DFT results

We ran MACE-MPA-0 (machine-learned potential) on HfTiO4 in I-4m2 (-0.8% biaxial strain in the (001) plane) (remark: without LO-TO splitting) and found that its maximum zone-center phonon frequency (no LO-TO splitting) is 628 1/cm.
We ran DFT (LDA) on AlAs$_{5}$Ga$_{3}$In in No. 5 (C2 order with 50% unlike pairs) and found that its hole eff. mass (directional harmonic avg.) is 0.059 mₑ.
When Sr2TiSnO6 in I4/m (-1.5% biaxial strain in the (100) plane) is calculated with optB88-vdW, the strain-induced change in total energy is 5.941 meV/atom and the average in-plane normal stress (+ tensile, − compressive) is -5.005 GPa.
When WO$_{3}$ (tungsten trioxide) in No. 221 (+1.6% biaxial strain in the (111) plane, other dimensions held) is calculated with DFT-PBEsol, the mean NN distance is 1.924 angstrom, the distance from tungsten to the closest atom in its first coordination shell is 1.924 angstrom and the d$_{max}$ from W to its first coordination shell is 1.924 angstrom.
When ordered InGa0.5Al0.5O3 in No. 146 is calculated with MACE-MPA-0 (machine-learned potential), the compression modulus is 180 GPa.
When CoCuAl2 in P4/mmm is calculated with DFT-PBEsol, the cell volume per atom is 12.1 Å^3/atom.
We ran TASK on cubic strontium titanate in No. 221 (at 4.5 GPa) and found that its electron effective mass m* is 0.63 mₑ. Experimentally, SrTiO3 (Pm-3m) has an electron mass of 1.3 m_e (density-of-states, degenerate n-type, Schottky barrier tunnelling).
We ran DFT (LDA) on 1T-PtSe2 in P-3m1 (remark: doubtful: it includes the strain energy of another functional's geometry) and found that its E$_{f}$ is -0.42 eV atom⁻¹.
We ran DFT-PBE on NiPbTm in No. 62 and found that its cell volume per atom is 20.8 Å^3/atom.
We ran DFT-PBE on O$_{9}$TeW$_{2}$ in No. 8 and found that its ρ$_{calc}$ is 5.830 g/cm^3, its mean NN distance is 1.882 angstrom, its lattice parameter a is 14.78 angstrom, its unit-cell parameter b is 7.636 angstrom, its c is 7.468 angstrom and its lattice angle β of the conventional cell is 120.2 deg.
We ran GW (G₀W₀@LDA) on CuAu-ordered Ga$_{0.5}$Al$_{0.5}$As in No. 115 (-1% biaxial strain in the (001) plane) and found that its calculated E$_{g}$^dir is 1.351 eV.
We ran rev-vdW-DF2 on HfSe$_{2}$Te$_{2}$Zr in No. 164 (+1.5% biaxial strain in the (0001) plane) and found that its density of states within about 0.2 eV of the Fermi energy is 0.258 states/eV per atom, its strain-induced change in total energy is 4.299 meV/atom and its average in-plane normal stress (+ tensile, − compressive) is 1.551 GPa.
We ran DFT-PBEsol on NaLi2F3 in Immm (at 1.5 GPa) and found that its cell volume per atom is 9.4 Å^3/atom.
When Pb$_{4}$SSe$_{2}$Te in No. 12 is calculated with PET-MAD-S 1.6 (machine-learned potential), the cell volume per atom is 30.2 Å^3/atom.
We ran SevenNet-l3i5 (machine-learned potential) on CoVAsO6 in Cc and found that its VRH shear modulus G is 25.22 GPa and its Hill Young's modulus E$_{H}$ is 65.02 GPa.
We ran GW (G₀W₀@PBE) on AsClTi in No. 156 (+3% biaxial strain in the (0001) plane) and found that its calculated bandgap is 1.22 eV.